DFT results

Crystal & Symmetry & Case & Method & Remark & Result \\
\hline
bare AlN(10-10) & - & C atom (in C4H10AlO; bonded to 3 H and Al) of reacted AlMe2(OiPr) (split into C4H10AlO (on Al and N) and CH3 (on Al)), coverage 0.59 per nm² & PBEsol ΔSCF on r2SCAN+rVV10 geometries & its lab check passed, but had no case like this; other products may be lower & C 1s core ionization energy (relative to the vacuum level of the surface with no adsorbate, calibrated using one experimental peak) 288.81 eV \\
bare Cu(110) & - & ordered monolayer of the carboxylic acid C11H5F17O2 (R-COOH → RCOO* + ½ H2, R = 1H,1H,2H,2H-perfluorodecyl), 2.79 molecules per nm², 1 per cell & optB88-vdW on rev-vdW-DF2 geometries & not checked against measurements; a thicker slab binds a little more weakly & reaction energy per molecule relative to the uncoated surface and gas-phase molecules (negative = favorable) -2.28 eV \\
praseodymium-doped HfO2 in the polar Pca2_1 phase, Pr on 18.8% of cation sites with compensating V_O on 4.69% of O sites & - & relaxed lattice parameters and positions (zero stress), one Hf26Pr6O61 SQS, no configurational averaging & HSE06 hybrid DFT & not checked against measurements; the polar phase is strongly distorted & mean high-frequency relative permittivity 4.30 \\
low quartz (SiO2) & - & P dopant on a Si site neighboring an O self-interstitial, M_tot = 1 μ_B at q = 0, M_tot = 0 μ_B at q = -1, metastable state at q = 0 & HSE06 hybrid DFT & - & (0/−) CTL above the VBM 2.84 eV; (0/−) CTL below the CBM 4.98 eV \\
oxygen vacancy in amorphous indium–silicon oxide (In:Si atomic ratio 5:1) & - & 6-site average, 4 In around the O site, Fermi level at the CBM, chemical potential from ½O2 & HSE06 hybrid DFT & a learned potential made the glass; not checked against measurements; some of its traps are shallow in r2SCAN, and may ionise in a larger cell & ΔE_f (charge 0) 3.17 eV \\
bixbyite In2O3 & Ia-3 & Ti on In's site next to a vacancy of In, on the In site with 6 O neighbours at a mean 2.18 Å and the In site with 6 O neighbours at a mean 2.19 Å, net spin 1 μB at charge -1 and 0 μB at charge -2, in a metastable form at charge -1 & DD-r2SCAN & one charge is never the lowest (negative U); such values missed their lab check & energy released on relaxing charge state -1 from the equilibrium geometry of charge state -2 to its own 1.11 eV; Huang–Rhys factor for lattice relaxation after the charge-state change -2 → -1, evaluated in charge state -1 34; effective vibrational quantum ħΩ at charge -1 along the generalized coordinate Q between charge states -1 and -2 29 meV; energy released on relaxing charge state -2 from the equilibrium geometry of charge state -1 to its own 1.23 eV; Huang–Rhys factor for lattice relaxation after the charge-state change -1 → -2, evaluated in charge state -2 34; effective vibrational quantum ħΩ at charge -2 along the generalized coordinate Q between charge states -1 and -2 33 meV \\
SiH2I2 adsorbed on Si-terminated PtSi(011) (axes b < a < c) precovered with 15.8 Si per nm² & - & 1.58 nm² cell & rev-vdW-DF2 & this method missed its lab check on clean surfaces; the search may have missed a lower arrangement of the layer; it binds differently on the clean surface & change in adsorption energy relative to the clean surface (positive = weaker binding) -0.05 eV \\
yttrium-doped HfO2 in the polar Pca2_1 phase, Y on 6.25% of cation sites with compensating V_O on 1.56% of O sites & - & film orientation (001), +1% biaxial strain, single quasi-random Hf30Y2O63 supercell, lowest unconstrained path located for switching 32 formula units & DFT (PBEsol) & not checked against measurements; the path passes a structure below both polar states & barrier height for polarization switching 20.7 meV per formula unit \\
4H-SiC & - & N dopant on a C site neighboring an O dopant on a C site, hh configuration (hexagonal C site + hexagonal C site), total magnetic moment 1 μB for q = +2 and 0 μB for q = +1, metastable configuration for q = +1 & DD-r2SCAN + one-dimensional multiphonon theory with HSE06 coupling & the pair isn't bound at some charges; such values missed their lab check badly, and real capture can be far faster & σ_p(T = 300 K) for direct multiphonon capture of a hole at a defect of charge +1 1.5e-19 cm² \\
β-Ga2O3 & C2/m & Li dopant on a Ga site neighboring a Si dopant on a Ga site, charge +1, spin 1, on the Ga site with 4 O at a mean 1.84 Å and the Ga site with 4 O at a mean 1.84 Å, about C1 symmetry, nucleus: Si with 4 O at 1.61 to 1.67 Å, part of the defect, 3.52 Å from the atom with the most spin & HSE06 hybrid DFT & - & ∫(ρ↑ − ρ↓) dV over the atom's Voronoi cell 0.000 electrons \\
the reaction RuCl2* → RuCl* + Cl* on Al/Ru-terminated RuAl(110) & - & - & harmonic transition-state theory on RPBE//rev-vdW-DF2 & the barrier may be too low, as DFT didn't follow the whole path & base-10 logarithm of the forward reaction rate constant in s⁻¹ at 200 °C 8.3; base-10 logarithm of the forward reaction rate constant in s⁻¹ at 300 °C 9.0; base-10 logarithm of the forward reaction rate constant in s⁻¹ at 400 °C 9.5; common logarithm of the rate constant of the back reaction in s⁻¹ per site, at 300 °C and unit coverages 5.5 \\
oxidative reaction between the HO2⁻ ion and the Si–H bond of SiH(SiH3)F–H (a molecular model of silicon) in aqueous medium & - & 3 additional explicit water molecules, 1 M etchant, stepwise oxidation & r2SCAN-D4/SMD//B3LYP-D4 & this method missed its lab check & Gibbs energy of activation at 25 °C taken as the largest increase from the reactants or any preceding minimum 18.2 kJ mol⁻¹; lg(k/s⁻¹) per bond from Eyring theory at 25 °C and c(etchant) = 1 mol/L 9.6 \\
OH-covered monoclinic HfO2(-111) (2.3 terminal OH nm⁻², 2.3 bridging OH nm⁻²) & - & band of the symmetric Hf-O stretch of OH bonded to two Hf (mixed with the bend of OH bonded to two Hf; Hf-O stretch of OH bonded to two Hf; 2 modes per cell) at the reacting site after the step O-H* + HfBr4 → O-HfBr3* + HBr, in-plane cell area of 1.3 nm² & rev-vdW-DF2 & such values missed their lab check in r2SCAN+rVV10; the product may have lower forms; less sure, as it couples to atoms that were held & intensity-weighted band center in the harmonic approximation 479 cm^-1 \\
clean Ru(0001) & - & one impact of a neutral 25 eV Kr atom, projectile launched perpendicular to the surface, aimed to miss top-layer ruthenium by 0.77 Å and ruthenium 2.0 Å deep by 1.30 Å, 0 K substrate, depths taken from the highest host atom, negative above it & r2SCAN molecular dynamics & one trajectory, not a mean & increase in potential energy at t = 219.3 fs 9.89 eV; increase in potential energy at t = 556.2 fs 5.02 eV \\
amorphous In-Ga-Zn oxide (In:Ga:Zn = 1:4:1) & - & Ga atom (with a share of the trapped electrons; neighbours O at 1.85, 1.91 and 2.02 Å; nearest metal In at 2.67 Å; 1.52 Å from the defect) at an O vacancy (charge 0; the missing O was bonded to 1 In, 1 Ga and 1 Zn; nearest metals Ga at 1.5 Å, In at 1.6 Å, Zn at 2.2 Å, Ga at 3.3 Å and Ga at 3.6 Å) & LAK ΔSCF on r2SCAN geometries & not checked against measurements; a learned potential made the glass & Ga 2p core-level binding energy shift relative to the Ga average in the defect-free film 0.06 eV \\
Al vacancy near the interface of Si3N4 deposited on the polar faces of Al0.25Ga0.75N & - & 1.4 Å into the Al0.25Ga0.75N from interface 2, the N face, (000-1), of Al0.25Ga0.75N against Si3N4, at a site bonded to 4 N, Fermi level at the VBM of Al0.25Ga0.75N, against fcc Al & HISS & one site in one model; includes a wider rearrangement of the stack; not converged with the cell's size; a hybrid's energy for a metal is a doubtful reference; not checked against measurements & ΔE_f, charge state -2 13.75 eV; ΔE_f, charge state -3 16.49 eV \\